trigonal Zr2Ge (No. 157), neutral Zr-site vacancy (VZr) (11-fold site), periodic cell with 27 atoms
functional: r2SCAN+rVV10
density of states within about 0.4 eV of the Fermi level: 0.726 states/eV per atom

rhombohedral CrS2 (No. 160), 2D sheet, 4-layer stack
functional: HISS
remark: doubtful
hole mass (harmonic mean over directions): 0.507 m_e

cubic NiSb2 (No. 205), (001) surface plane, 6.2 Å thin film
functional: HSE06
remark: doubtful
work function: 4.60 eV

trigonal Zn2Al3 (No. 164), (10-10) surface plane, 9.7 Å thin film
functional: r²SCAN
calculated band gap: 0.00 eV

tetragonal LaRu2In2B (No. 123)
functional: PET-MAD-S 1.6 (machine-learned potential)
volume: 18.5 Å³ per atom

tetragonal BeCu2SnSe4 (No. 82), Ga-on-Sn substitution (GaSn), 1 in every 4 substituted
functional: r²SCAN
lattice constant a: 5.559 Å
lattice constant c: 10.99 Å
mean distance from the doped site to its 4 nearest neighbours: 2.432 Å
change in volume per atom: -1.610 %

tetragonal PbSe2 (No. 140), (100) surface plane, 9.6 Å thin film
functional: HSE06
ionization potential: 4.93 eV

tetragonal NbIr2Rh (No. 123), neutral Ir on the Nb site (IrNb), periodic cell with 32 atoms
functional: r²SCAN
density of states within about 0.4 eV of the Fermi level: 0.620 states/eV per atom

SrYO (C2/m), (001) surface, 7.8 Å film
functional: HISS
work function: 2.52 eV

cubic Pa3P4 (No. 220), neutral P-site vacancy (VP), periodic cell with 28 atoms
functional: r²SCAN
density of states within about 0.4 eV of the Fermi level: 1.456 states/eV per atom

Zr2Co2Sn (Cmmm), (110) surface, 14.9 Å film
functional: r2SCAN+rVV10
work function: 3.58 eV

tetragonal CuAl8 (No. 139), (100) surface plane, 8.4 Å thin film
functional: HISS
calculated band gap: 0.00 eV

HfSnPtS6, Al-on-Pt substitution (AlPt) in a sheet, 1 in every 4 substituted
functional: GGA-PBEsol
substitution energy: -0.68 eV

WMo2Se2Te4 (P-6m2), Bi substituting for Te (site 2 of 2), 1 in 16
functional: GGA-PBEsol
remark: doubtful: the moment doesn't fit the electron count, so bands are partly filled on this k-mesh
net spin moment of the cell: 0.577 μB
largest spin moment on one atom: 0.125 μB

cubic Ba2AuSb (No. 225), (110) surface plane, 14.3 Å thin film
functional: HSE06
surface energy: 0.46 J/m²

orthorhombic Sr3V2O5H2 (No. 71), N-on-O substitution (N_O) (site 1 of 3), x_N = 10%
functional: HSE06
remark: not the ground state
net spin moment of the cell: 7 μB
largest spin moment on one atom: 1.483 μB